Q: What does DD-PBE0 on HSE06 geometries give for the Y(La)–Y(La) complex in hexagonal lanthana (charge +1, spin 1/2, about Cs symmetry, nucleus: La with 7 O at 2.36 to 2.69 Å, 2.64 Å from the atom with the most spin) (remark: the isotropic part lacks core polarization)?
A: The ¹³⁹La isotropic hyperfine coupling constant is -14.4 MHz and the anisotropic ¹³⁹La hyperfine coupling constant b (A∥ = a + 2b) is -1.10 MHz.